formula & space group & method & result \\
\hline
AuBiSb$_{2}$ & C2/m & r2SCAN+rVV10 & average net Bader charge per Au atom -0.61 e; average net Bader charge per Bi atom 0.44 e; average net Bader charge per Sb atom 0.08 e \\
LaYAu2 & P4/mmm & DFT-r2SCAN & average net Bader charge per La atom 1.44 e; average net Bader charge per Y atom 1.75 e; average net Bader charge per Au atom -1.60 e \\
K$_{2}$Fe$_{2}$O(BO$_{3}$)$_{2}$ & P321 & r2SCAN+U & average net Bader charge per K atom 0.88 e; average net Bader charge per Fe atom 1.85 e; average net Bader charge per B atom 2.41 e; average net Bader charge per O atom -1.47 e \\
LiCd$_{4}$Ge$_{5}$O$_{14}$(OH) & P-1 & DFT-r2SCAN & average net Bader charge per Li atom 0.91 e; average net Bader charge per Cd atom 1.38 e; average net Bader charge per Ge atom 2.47 e; average net Bader charge per O atom -1.30 e; average net Bader charge per H atom 0.65 e \\
Zr$_{6}$RhSe$_{2}$ & P-62m & DFT-r2SCAN & average net Bader charge per Zr atom 0.93 e; average net Bader charge per Rh atom -2.32 e; average net Bader charge per Se atom -1.64 e \\
Cs$_{2}$Ac$_{2}$HfSe$_{6}$ & C2/m & r2SCAN+rVV10 & average net Bader charge per Cs atom 0.80 e; average net Bader charge per Ac atom 1.99 e; average net Bader charge per Hf atom 2.15 e; average net Bader charge per Se atom -1.29 e \\
AgAuSn2Se4 & Fmm2 & r2SCAN+rVV10 & average net Bader charge per Ag atom 0.34 e; average net Bader charge per Au atom 0.05 e; average net Bader charge per Sn atom 1.04 e; average net Bader charge per Se atom -0.62 e \\
RbLiNbF6 & P-31c & DFT-r2SCAN & average net Bader charge per Rb atom 0.94 e; average net Bader charge per Li atom 0.92 e; average net Bader charge per Nb atom 2.71 e; average net Bader charge per F atom -0.76 e \\
Hf$_{5}$Zn$_{4}$Al & P4/mmm & DFT-r2SCAN & average net Bader charge per Hf atom 0.97 e; average net Bader charge per Zn atom -1.03 e; average net Bader charge per Al atom -0.76 e \\
Ti$_{4}$RhC$_{2}$S & P-6m2 & DFT-r2SCAN & average net Bader charge per Ti atom 1.62 e; average net Bader charge per Rh atom -1.17 e; average net Bader charge per C atom -2.01 e; average net Bader charge per S atom -1.29 e \\
HfZrCoCu & Amm2 & DFT-r2SCAN & average net Bader charge per Hf atom 1.37 e; average net Bader charge per Zr atom 1.42 e; average net Bader charge per Co atom -1.45 e; average net Bader charge per Cu atom -1.33 e \\
Li$_{4}$MgCd$_{3}$ & P-4m2 & DFT-r2SCAN & average net Bader charge per Li atom 0.85 e; average net Bader charge per Mg atom 1.01 e; average net Bader charge per Cd atom -1.47 e \\
Y$_{3}$GeSe$_{2}$ & Immm & DFT-r2SCAN & average net Bader charge per Y atom 1.75 e; average net Bader charge per Ge atom -2.16 e; average net Bader charge per Se atom -1.54 e \\
Ba$_{2}$Ag$_{5}$Ge$_{3}$ & P-4m2 & DFT-r2SCAN & average net Bader charge per Ba atom 1.31 e; average net Bader charge per Ag atom -0.31 e; average net Bader charge per Ge atom -0.36 e \\
suzukiite (BaVSi$_{2}$O$_{7}$) & - & r2SCAN+U & average net Bader charge per Ba atom 1.66 e; average net Bader charge per V atom 2.14 e; average net Bader charge per Si atom 3.34 e; average net Bader charge per O atom -1.50 e \\
Li4MnSn2Se7 & Cc & r2SCAN+rVV10 & average net Bader charge per Li atom 0.88 e; average net Bader charge per Mn atom 1.14 e; average net Bader charge per Sn atom 1.32 e; average net Bader charge per Se atom -1.04 e \\
K$_{2}$W(O$_{2}$)$_{4}$ & R-3c & DFT-r2SCAN & average net Bader charge per K atom 0.90 e; average net Bader charge per W atom 3.05 e; average net Bader charge per O atom -0.61 e \\
Mg$_{2}$Zn$_{11}$ & Pm-3 & DFT-r2SCAN & average net Bader charge per Mg atom 1.59 e; average net Bader charge per Zn atom -0.29 e \\
Cu$_{5}$Si$_{2}$S$_{7}$ & C2 & DFT-r2SCAN & average net Bader charge per Cu atom 0.58 e; average net Bader charge per Si atom 2.59 e; average net Bader charge per S atom -1.15 e \\
C$_{12}$H$_{18}$N$_{8}$O$_{2}$ & P-1 & r2SCAN+rVV10 & average net Bader charge per C atom 0.63 e; average net Bader charge per H atom 0.30 e; average net Bader charge per O atom -1.28 e; average net Bader charge per N atom -1.30 e \\
Co$_{6}$NiPd & C2/m & DFT-r2SCAN & average net Bader charge per Co atom 0.14 e; average net Bader charge per Ni atom -0.22 e; average net Bader charge per Pd atom -0.60 e \\
Hg3ZrSe2Cl6 & P21/c & r2SCAN+rVV10 & average net Bader charge per Hg atom 0.58 e; average net Bader charge per Zr atom 2.45 e; average net Bader charge per Se atom -0.12 e; average net Bader charge per Cl atom -0.66 e \\
La$_{3}$Ru$_{2}$Pd$_{2}$Ge$_{4}$ & Immm & DFT-r2SCAN & average net Bader charge per La atom 1.60 e; average net Bader charge per Ru atom -0.63 e; average net Bader charge per Pd atom -0.93 e; average net Bader charge per Ge atom -0.42 e \\
Pd$_{7}$Pt$_{5}$ & Cm & DFT-r2SCAN & average net Bader charge per Pd atom 0.08 e; average net Bader charge per Pt atom -0.11 e \\